compound, symmetry, functional, result, experiment
lanthanum iron boride (LaFe₄B₄), P4₂/n, r2SCAN meta-GGA, mass density 6.78 g cm⁻³; energy relative to competing phases 100 meV atom⁻¹; cohesive energy per atom 5.51 eV/atom; N(EF) 0.55 per eV per atom, -
Ca2Rh9B6, P6/mmm, r2SCAN meta-GGA, enthalpy of formation -0.59 eV/atom, -
nickel chromium rhenium oxide (NiCrReO₆), P4̄2₁m, r2SCAN+U, calculated band-gap energy 0.84 eV, -
K₂LiBO₃, C2, HSE06 hybrid DFT, calculated direct gap Eg^dir 5.41 eV; mass density 2.49 g cm⁻³; energy relative to competing phases -11 meV atom⁻¹, "density 2.42 g/cm³ (single crystal, directly measured density)"